Task: estimate the DFT (r2SCAN) result for WBeB4 (space group P6/mmm, #191).
Answer: magnetic moment 0.00 μB per atom

Task: estimate the r²SCAN+rVV10 result for AcRhTe (space group P213).
Answer: volume 27.6 Å³ per atom

Q: What does DFT (PBE) give for CeZr4N5 (space group R-3m, #166)?
A: The volume is 12.8 Å³ per atom.

Q: What does DFT (r2SCAN) give for PtCuGa (space group Imm2)?
A: The magnetic moment is 0.00 μB per atom.

Task: estimate the hybrid DFT (HSE06) result for Cs2Hg3Te4 (space group Ibam, #72).
Answer: calculated band gap 1.57 eV

Q: What does DFT (r2SCAN) give for Gd2Ru3Os (space group P63/mmc)?
A: The shear modulus is 30.7 GPa and the Young's modulus is 87 GPa.

Q: What does DFT (PBE) give for V5SnB2 (space group I4/mcm, #140)?
A: The bulk modulus is 173 GPa.

Task: estimate the r²SCAN+rVV10 result for NpPd2Te (space group Fm-3m, #225).
Answer: formation energy -0.61 eV per atom

Q: What does r²SCAN+rVV10 give for Y8As3I8 (space group P2/m)?
A: The volume is 32.7 Å³ per atom.

Task: estimate the DFT (r2SCAN) result for W2CoBeSi2 (space group Ama2, #40).
Answer: bulk modulus 276 GPa

Q: What does PBE linear response give for Mn2Ni6H (space group Fm-3m, #225) (transition: Curie)?
A: The Curie-Weiss temperature by linear response is 982 K.

Q: What does DFT (r2SCAN) give for Cs3Ag3F13 (space group P1, #1)?
A: The density is 4.30 g/cm³, the energy above competing phases is 20 meV/atom and the cohesive energy is 2.98 eV/atom.

Measurements on PbF2 (phase not stated) find a density of 8.24 g/cm³ (298 K) and a cohesive energy of 244.2 kcal/mol (experimental atomization energy per formula unit).
Q: What does DFT (r2SCAN) give for PbF2 (space group P-62m, #189)?
A: The density is 8.75 g/cm³, the energy above competing phases is 19 meV/atom and the cohesive energy is 4.06 eV/atom.

Q: What does PBEsol+DMFT at 600 K with U = 7.9 eV, paramagnetic give for Mg2CoO3 (space group Immm, #71) (u: 7.9, double counting: following, kelvin: 600)?
A: The paramagnet's gap by DMFT is 4.7 eV, the paramagnet's largest lasting local moment along one axis by DMFT is 2.9 μB and the largest instantaneous local moment along one axis by DMFT is 2.89 μB.

Q: What does r²SCAN+U give for Ni3Se4O10Cl2 (space group C2/m, #12)?
A: The density is 4.32 g/cm³ and the energy above competing phases is -5 meV/atom.

Task: estimate the r²SCAN+U result for Rb2MnF5 (space group I4mm, #107).
Answer: volume 19.2 Å³ per atom

Q: What does DFT (r2SCAN) give for Fe2NiIrPt (space group Cm, #8)?
A: The density is 14.16 g/cm³, the energy above competing phases is 116 meV/atom and the states at Fermi level is 0.76 per eV per atom.

Task: estimate the DFT (r2SCAN) result for CdZnNCl (space group Pnma, #62).
Answer: density 4.71 g/cm³, energy above competing phases 76 meV/atom and cohesive energy 2.66 eV/atom

Q: What does DFT (r2SCAN) give for Ca2Pt2Cd (space group Immm, #71)?
A: The bulk modulus is 81 GPa.

Q: What does r²SCANh give for CsAs3O4Cl2 (space group P1, #1)?
A: The calculated band gap is 4.85 eV.

Task: estimate the DFT (r2SCAN) result for Mg2Ni3Al (space group R-3m, #166).
Answer: bulk modulus 123 GPa

Q: What does DFT (r2SCAN) give for Ca3PCl3 (space group Pm-3m, #221)?
A: The bulk modulus is 44 GPa.

Task: estimate the DFT (r2SCAN) result for MoGaSb (space group P4/nmm, #129).
Answer: bulk modulus 149 GPa

Q: What does r²SCAN+DMFT on the frontier bands at 600 K, paramagnetic give for MgFeF6 (space group P4_2nm, #102) (bands: r2scan, kelvin: 600)?
A: The paramagnet's gap by DMFT on the frontier bands is 5.6 eV and the paramagnet's lasting local moment along one axis by DMFT on the frontier bands is 4 μB.

Task: estimate the r²SCAN+rVV10 result for Ag2CaSiS4 (space group I-42m, #121).
Answer: density 4.13 g/cm³, energy above competing phases 29 meV/atom and cohesive energy 4.16 eV/atom

Q: What does r²SCAN+rVV10 give for AgHgOBr (space group P2_1/c, #14)?
A: The magnetic moment is 0.00 μB per atom.

Q: What does a study of an altermagnet's splitting in HSE06 (with r²SCAN's k-mesh correction) give for OsN2F3 (space group C2/c, #15)?
A: The mean altermagnetic splitting in HSE06 is 0.296 eV.

Q: What does DFT (r2SCAN) give for LiCa3 (space group P4/mmm, #123)?
A: The density is 1.40 g/cm³, the cohesive energy is 1.95 eV/atom and the states at Fermi level is 1.06 per eV per atom.

Q: What does DFT (r2SCAN) give for KCu2F7 (space group Immm, #71)?
A: The volume is 13.6 Å³ per atom.

Task: estimate the DFT (r2SCAN) result for Na2WTcO6 (space group P-1).
Answer: largest atomic moment 1.25 μB, magnetisation 0.00 T and lead of parallel spins over the best other order -168 meV per magnetic atom

Q: What does DFT (r2SCAN) give for CuFe2O6 (space group P312, #149)?
A: The density is 5.45 g/cm³, the energy above competing phases is 143 meV/atom and the cohesive energy is 4.34 eV/atom.

Q: What does DFT (r2SCAN) give for Mn3Ni8Al5 (space group Pm-3m)?
A: The largest atomic moment is 3.63 μB, the magnetisation is 0.86 T, the size of the spin polarisation at Fermi level is 45 % and the lead of parallel spins over the best other order is 59 meV per magnetic atom.